Simulation summary

Calculations on the etch step (*Si)2SiI2 + HI(g) → (*Si)SiI3 + *SiH (HI breaking the Si-Si back bond; once the site has reacted with 1 HI) on slab of Si(111) whose top-layer atoms are each capped with one H (1.15 nm² cell) with r2SCAN+rVV10 (remark: other bonds change too) yield a zero-point correction to the activation barrier (from the adsorbed state) of 0.01 eV, a zero-point correction to the transition-state energy (relative to the separated reactants) of 0.03 eV and a zero-point correction to the reaction energy (from the separated reactants to the product) of 0.01 eV.
With r2SCAN+rVV10, we obtain for the etch step (*N)2SiF2 + H(g) → (*N)SiF2• + *NH (H• breaking the Si-N back bond, from the N side; once the site has reacted with 1 HF; the site also has a dative bond to *NH2) on (0001) surface of β-Si3N4 with 6.0 NH2 nm⁻² and 6.0 NH nm⁻² (1.50 nm² cell) a zero-point correction to the activation barrier (from the adsorbed state) of -0.03 eV and a zero-point correction to the adsorption energy before reaction of 0.13 eV.
With r2SCAN+rVV10, we obtain for the ligand transfer F* + CF3COOH → CF3COO* + HF, which hands CF3COO to a top Si atom (originally bonded to 3 O and 1 F) on (101) surface of α-cristobalite SiO2 with 4.9 F/nm² (1.63 nm² cell) a zero-point correction to the activation barrier (from the adsorbed state) of -0.07 eV, a zero-point correction to the transition-state energy (relative to the separated reactants) of -0.04 eV, a zero-point correction to the adsorption energy before reaction of 0.03 eV and a zero-point correction to the reaction energy (from the separated reactants to the separated products) of -0.09 eV.
Calculations on the etch step Cl2(g) → Cl (on a further Ge) + Cl (on the site's neighbour Ge), with the surface's Ge-Ge and Ge-Ge parted, and Ge-H formed (the first reaction of Cl2 near the Ge-Ge back bond of (*Ge)3GeH) on slab of Ge(111) whose top-layer atoms are each capped with one H (1.25 nm² cell) with r2SCAN+rVV10 yield a zero-point correction to the activation barrier (from the adsorbed state) of -0.01 eV, a zero-point correction to the transition-state energy (relative to the separated reactants) of 0.01 eV, a zero-point correction to the adsorption energy before reaction of 0.02 eV and a zero-point correction to the reaction energy (from the separated reactants to the product) of 0.02 eV.
Calculations on the reaction F* + H* → HF(g) (recombinative desorption) at two neighbouring top atoms (Ge-F and Ge-H) on otherwise hydrogen-covered silicon (111) surface (1.15 nm² cell) with r2SCAN+rVV10 yield a zero-point correction to the activation barrier of -0.09 eV.
With r2SCAN+rVV10, we obtain for the reaction O-H* + SiH3(NiPr2) → O-SiH3* + HNiPr2 (first ligand exchange) on hydroxylated monoclinic HfO2(001), with 7.6 bridging OH per nm² (1.06 nm² cell) (remark: other bonds change too) a zero-point correction to the activation barrier (from an intermediate) of -0.04 eV, a zero-point correction to the transition-state energy (relative to the separated reactants) of -0.04 eV and a zero-point correction to the reaction energy (from the separated reactants to the separated products) of 0.06 eV.
Calculations on the reaction O-H* + CoCp(CO)2 → O-Co(CO)2* + CpH (first ligand exchange) on α-phase Al2O3(0001) surface after hydroxylation, with an areal density of bridging OH of 15.3 nm⁻² (1.37 nm² cell) with r2SCAN+rVV10 yield a zero-point correction to the activation barrier (from the adsorbed state) of -0.16 eV, a zero-point correction to the transition-state energy (relative to the separated reactants) of -0.15 eV and a zero-point correction to the adsorption energy before reaction of 0.01 eV.
With r2SCAN+rVV10, we obtain for the reaction HCl(g) → Cl* + H* (dissociative adsorption) at the two atoms of one dimer (bare As and bare As) on clean InAs(001)-(2×4)β2 (the dimer is a top one, 2.96 nm² cell) a zero-point correction to the activation barrier (from the adsorbed state) of -0.04 eV, a zero-point correction to the transition-state energy (relative to the separated reactants) of -0.01 eV, a zero-point correction to the adsorption energy before reaction of 0.04 eV and a zero-point correction to the reaction energy (from the separated reactants to the product) of 0.04 eV.
Calculations on the reaction (O)2Ti(OiPr)2* + H2O → (O)2Ti(OH)(OiPr)* + iPrOH (co-reactant's ligand exchange; following O-H* + Ti(OiPr)4 → O-Ti(OiPr)3* + iPrOH and then O-H* + O-Ti(OiPr)3* → (O)2Ti(OiPr)2* + iPrOH; the grafted Ti is bonded to two O of the surface) on anatase TiO2(001) surface hydroxylated with 4.7 singly coordinated (terminal) OH per nm² (1.28 nm² cell) with r2SCAN+rVV10 yield a zero-point correction to the activation barrier (from the adsorbed state) of -0.06 eV, a zero-point correction to the transition-state energy (relative to the separated reactants) of 0.06 eV, a zero-point correction to the adsorption energy before reaction of 0.12 eV and a zero-point correction to the reaction energy (from the separated reactants to the separated products) of 0.07 eV.
With r2SCAN+rVV10, we obtain for the reaction SH* → S* + H* (decomposition of an adsorbed fragment; the group's H moves to a surface As atom that is three or more bonds from its site, and its S atom bonds to a surface Al atom that is two bonds from its site) at two bonded surface atoms (Al-SH and As-H) on (110) face of AlAs, otherwise bare (1.36 nm² cell) (remark: the saddle covers only part of the step) a zero-point correction to the activation barrier of 0.00 eV.
With r2SCAN+rVV10, we obtain for the reaction CH3* + H* → CH4(g) (recombinative desorption) at two bonded surface atoms (Ga-CH3 and As-H) on otherwise clean GaAs(110), strained by −3.0% in its plane (1.27 nm² cell) a zero-point correction to the activation barrier of -0.07 eV and a zero-point correction to the reaction energy (to the separated products) of 0.03 eV.
Calculations on the reaction H(g) + NH2* → NH* + H2(g) (abstraction by a radical) at a surface Si atom on otherwise H-terminated 4H-SiC(0001) (a neighbouring Si bears H, 0.98 nm² cell) with r2SCAN+rVV10 yield a zero-point correction to the activation barrier (from the adsorbed state) of -0.04 eV, a zero-point correction to the transition-state energy (relative to the separated reactants) of -0.02 eV and a zero-point correction to the adsorption energy before reaction of 0.02 eV.